DFT results

Q: What does HSE06 give for Li2Zn2W2O9 (space group P-3c1)?
A: The computed smallest direct gap is 4.30 eV.